Li₆CoO₄ [P4₂/nmc]; r2SCAN+U; average atomic basin volume of lithium from Bader analysis 2.9 Å³; average atomic basin volume of cobalt from Bader analysis 11.9 Å³; average atomic basin volume of oxygen from Bader analysis 17.1 Å³